DFT results

Task: estimate the ωB97M-V/SMD//B3LYP-D4 result for Si–N bond cleavage in the silicon nitride cluster model Si(NH₂)₃-NHSiH₃ by HF with H₃PO₄ in aqueous solution (1 M pre-complexed etchant, +3 explicit H2O, associative route) (remark: this method missed its lab check).
Answer: Gibbs free energy of the fifth transition state (Si–N bond cleavage) relative to the separated reactants at 25 °C -78.4 kJ mol⁻¹

Q: What does PBE0-D3(BJ)/SMD//B3LYP-D4 give for hydrolysis of SiF₃–N(CH₃)SiH₃ (a cluster mimicking SiCN) at the Si–N bond promoted by H₃PO₄(aq) (3 additional explicit H₂O, etchant at 1 mol L⁻¹, associative reaction path) (remark: this method missed its lab check; no saddle was found, so a constrained structure stands in for it)?
A: The Gibbs free energy of the fifth transition state (Si–N bond cleavage) relative to the separated reactants at 25 °C is 1.8 kJ mol⁻¹.

Task: estimate the ωB97M-V/SMD//B3LYP-D4 result for Hf–O bond cleavage in Hf(OH)₃-OHf(OH)₃ (a cluster model of HfO₂) by H₃PO₄ in aqueous solution (no extra explicit H2O, [etchant] = 1 M, pathway where the new group coordinates to the metal first) (remark: this method missed its lab check; includes the metal's uptake of water; the metal may hold too few waters; forms with a further bridge, which can be much lower, were left out).
Answer: Gibbs free energy of the fifth transition state (Hf–O bond cleavage) relative to the separated reactants at 25 °C -38.6 kJ mol⁻¹ and G_rel of the product complex (25 °C, reference: infinitely separated reactants) -43.1 kJ mol⁻¹

Task: estimate the PBE0-D3(BJ)/SMD//B3LYP-D4 result for the H₃PO₄-assisted Si(NH₂)₃-N(SiH₃)₂ + H2O reaction (aqueous Si–N cleavage, silicon nitride cluster model) (3 additional explicit H₂O, etchant at 1 mol L⁻¹, associative reaction path) (remark: this method missed its lab check; in ωB97M-V/SMD it lies below a neighboring minimum, so is no barrier from that side).
Answer: ΔG (separated reactants → TS5, H transfer, T = 25 °C) -53.9 kJ mol⁻¹